Computed values

With PBEsol, we obtain for Rb3TeF (Pm-3m, #221) a volume of 33 A^3/atom.